[DFT-LDA] SnCuPd4(0 1 0) slab (C2/m), film 8.6 angstroms in thickness: density of states within about 0.2 eV of the Fermi level = 0.431 states/eV per atom
[HSE03] Y3Sb2S (P-3m1): density of states within about 0.2 eV of the Fermi level = 0.263 states/eV per atom
[MVS] Ag6Au7(10-11) slab (R-3m), film 13.9 angstroms in thickness (remark: doubtful: the k-mesh, or the interpolation on it, may be too coarse): density of states within about 0.2 eV of the Fermi level = 0.257 states/eV per atom
[r2SCAN meta-GGA] Sc3RhCu2, (10-10) film, about 8 Å thick ({211} on the underlying cubic axes): density of states within about 0.2 eV of the Fermi level = 0.787 states/eV per atom
[r2SCAN+D3(BJ)-ATM] GaTi4C2Se(11-20) slab (P-6m2), film 4.7 angstroms in thickness: density of states within about 0.2 eV of the Fermi level = 0.684 states/eV per atom
[MS-B86bl] AgVZr(1 0 1) slab (P4/nmm), film 11.8 angstroms in thickness: density of states within about 0.2 eV of the Fermi level = 0.999 states/eV per atom
[GGA-PBEsol] TaTi(1 0 0) slab (P4/nmm), film 8.2 angstroms in thickness: density of states within about 0.2 eV of the Fermi level = 1.416 states/eV per atom
[GGA-PBEsol] CoTi3Si2(1 0 0) slab (Pnnm), film 12.6 angstroms in thickness: density of states within about 0.2 eV of the Fermi level = 0.750 states/eV per atom, spin polarisation near the Fermi level = 0.11 %, largest spin moment on one atom = 0.762 μB
[DFT-LDA] CuAgTeO (P4/nmm) (remark: doubtful): density of states within about 0.2 eV of the Fermi level = 0.627 states/eV per atom
[HSE06 hybrid DFT] GaCoRhFe(1 1 0) slab (F-43m), film 6.2 angstroms in thickness: density of states within about 0.2 eV of the Fermi level = 0.269 states/eV per atom, spin polarisation near the Fermi level = 0.23 %, largest spin moment on one atom = 3.490 μB
[HSE06 hybrid DFT] Pt3Fe2Mo(1 0 1) slab (P4/mmm), film 10.5 angstroms in thickness: density of states within about 0.2 eV of the Fermi level = 0.403 states/eV per atom, spin polarisation near the Fermi level = -18.01 %, largest spin moment on one atom = 3.576 μB
[DFT-LDA] RhMo (P4/mmm): density of states within about 0.2 eV of the Fermi level = 0.545 states/eV per atom, mean Fermi velocity = 6.981 10⁵ m/s
[GGA-PBEsol] NiRu2Mo3 (P-6m2): density of states within about 0.2 eV of the Fermi level = 0.852 states/eV per atom, shear modulus (Hill average) = 110.5 GPa, Young's modulus (Hill average) = 293.4 GPa, elastic constant C11 = 421.7 GPa, elastic constant C12 = 242.6 GPa, elastic constant C13 = 178.8 GPa
[GGA-PBEsol] CuAu2(0 0 1) slab (I4/mmm), film 5.7 angstroms in thickness: density of states within about 0.2 eV of the Fermi level = 0.290 states/eV per atom
[r2SCAN+SOC] Ca2PdIn (P4/mmm), (110) surface, 9.9 Å film: density of states within about 0.2 eV of the Fermi level = 0.428 states/eV per atom
[r2SCAN meta-GGA] InCuAg4 (Amm2): density of states within about 0.2 eV of the Fermi level = 0.288 states/eV per atom